Task: estimate the PBEsol result for rhombohedral SnGeSeTe (R3m, No. 160) (remark: doubtful: the gap is so narrow that the bands may be inverted).
Answer: electron effective mass m* 0.12 m_e

Q: What does r2SCAN give for Hg3Zn5S5Se3 (P3m1) (-0.5% biaxial strain in the (0001) plane)?
A: The volume is 22.9 Å^3/atom.

Task: estimate the SevenNet-0 (machine-learned potential) result for tetragonal Fe5GaZn2 (P4/mmm, No. 123).
Answer: formation energy -0.09 eV atom⁻¹

Q: What does PBEsol give for monoclinic C13H11Br2N2Sb (Cm, No. 8) (at 2 GPa)?
A: The frequency of the lowest Γ-point optical mode (negative values denote imaginary frequencies) is 56.02 cm⁻¹, the average electronic part of the relative permittivity is 4.127 and the isotropically averaged refractive index n(λ → ∞) is 2.032.

Q: What does r2SCAN give for tetragonal Na3CrO8 (I-42m, No. 121)?
A: The total magnetic moment per atom is 0.08 μ_B/atom.

Q: What does r2SCAN+rVV10 give for trigonal Zr3CrIn2C2 (P3m1, No. 156)?
A: The density of states within about 0.2 eV of the Fermi energy is 0.261 states/eV per atom, the spin polarization P close to the Fermi level is 3.51 % and the maximum spin magnetic moment on a single atom is 2.273 Bohr magnetons.

Q: What does PBEsol give for monoclinic Nb2Co7 (C2/m, No. 12) (at 10 GPa)?
A: The density of states within about 0.2 eV of the Fermi energy is 1.502 states/eV per atom, the spin polarization P close to the Fermi level is -36.44 % and the maximum spin magnetic moment on a single atom is 0.764 Bohr magnetons.

Q: What does HSE06 give for tetragonal In2CS (I-42d, No. 122) (+1.5% uniaxial strain along [110])?
A: The cell length a is 5.591 Å, the lattice parameter c is 10.61 Å, the ρ is 5.482 g/cc, the average nearest-neighbour interatomic distance is 2.284 Å, the d_min(In–first shell) is 2.171 Å and the distance from In to its farthest first-shell neighbor is 2.175 Å.

Q: What does PBEsol give for NaCaCoH6 (F-43m)?
A: The volume is 9.2 Å^3/atom.

Q: What does PBEsol give for orthorhombic LuVBiO (Pmma, No. 51)?
A: The volume is 20.2 Å^3/atom.

Task: estimate the PBEsol+D3 result for triclinic C4H15B11Br6Sn (P-1, No. 2).
Answer: theoretical bandgap energy 3.67 eV

Task: estimate the HSE06 result for tetragonal CaCo2Sn7 (I4/mmm, No. 139).
Answer: volume 21.8 Å^3/atom

Q: What does SevenNet-l3i5+D3(BJ) (machine-learned potential) give for orthorhombic Sn3GeO8 (C222, No. 21)?
A: The bulk modulus B_0 is 145 GPa.

Q: What does r2SCAN give for Mg3Hg5S8 (R3m) (at 2 GPa)?
A: The direction-averaged hole mass m_h (harmonic mean) is 0.307 m_e.

Task: estimate the r2SCAN result for trigonal ZnHgSSe (P3m1, No. 156) (-3% biaxial strain in the (10-10) plane).
Answer: frequency of the lowest Γ-point optical mode (negative values denote imaginary frequencies) 29.29 cm⁻¹

Q: What does GLLB-SC give for PbGa2Te4 (Cccm)?
A: The theoretical lowest direct bandgap is 1.502 eV.

Q: What does SCAN give for trigonal Sc9Al3N2 (P-3m1, No. 164) (remark: doubtful: it includes the strain energy of another functional's geometry)?
A: The formation energy is -0.92 eV atom⁻¹.

Q: What does RPA@PBEsol give for hexagonal Sc4InGaN2 (P-6m2, No. 187) (remark: doubtful: it includes the strain energy of another functional's geometry)?
A: The formation energy is -1.25 eV atom⁻¹.

Task: estimate the HSE06 result for Sr3TiFe2O9 (P4/mmm) (+1.6% uniaxial strain along [110], other dimensions held).
Answer: maximum spin magnetic moment on a single atom 3.710 Bohr magnetons

Q: What does PBEsol give for cubic Mo15Co (Pm-3m, No. 221) (+1.5% uniaxial strain along [111])?
A: The volume is 15.2 Å^3/atom.

Task: estimate the MEAM (force field) result for orthorhombic FeMnNi3 (Cmcm, No. 63) (at 7.5 GPa) (remark: doubtful: it relaxed to a cell whose proportions differ from the given one's by over 8%).
Answer: volume 11.0 Å^3/atom

Task: estimate the LDA result for tetragonal CaRuC (P4/nmm, No. 129).
Answer: theoretical bandgap energy 0.00 eV

Task: estimate the AM05 result for orthorhombic BaPbSn2O6 (Amm2, No. 38).
Answer: direction-averaged hole mass m_h (harmonic mean) 1.375 m_e

Task: estimate the PBEsol result for Li2Ba7Cd2P12O40 (P-1).
Answer: G_Hill 23.14 GPa, modulus of elasticity (Hill average) 57.99 GPa, Poisson's ratio ν_H in the Hill approximation 0.253, longitudinal sound velocity v_l (polycrystalline) 4.129 km s⁻¹ and polycrystalline shear wave velocity 2.374 km s⁻¹

Task: estimate the r2SCAN result for BaCaMn4Sb4 (Pm) (on the lattice of BaCaMn4Bi4).
Answer: total magnetic moment per atom 1.73 μ_B/atom

Task: estimate the PBEsol result for Sr3HfGeO7 (I4mm).
Answer: direction-averaged hole mass m_h (harmonic mean) 1.449 m_e

Q: What does r2SCAN give for monoclinic RbKMoCl4Br2 (C2, No. 5) (+2.4% uniaxial strain along [001])?
A: The volume is 29.8 Å^3/atom.

Task: estimate the WC result for hexagonal Zr3NbAl2C2 (P-6m2, No. 187).
Answer: density of states within about 0.4 eV of the Fermi energy 0.418 states/eV per atom

Q: What does LDA give for Sc2FeCo3 (R-3m)?
A: The density of states within about 0.2 eV of the Fermi energy is 0.984 states/eV per atom, the spin polarization P close to the Fermi level is -16.81 % and the maximum spin magnetic moment on a single atom is 1.453 Bohr magnetons.

Q: What does TM give for monoclinic Pd6Au5Ag (P2/m, No. 10) (remark: doubtful: the average over energy may be far from the value at the Fermi level itself, and can even change the other way)?
A: The density of states within about 0.4 eV of the Fermi energy is 0.785 states/eV per atom.

Task: estimate the GW (G0W0 from r2SCAN) result for monoclinic In3GaPAs3 (Cm, No. 8).
Answer: theoretical lowest direct bandgap 0.629 eV

Q: What does HSE06 give for VAl2 (I4/mmm) (remark: not the ground state)?
A: The theoretical bandgap energy is 0.00 eV.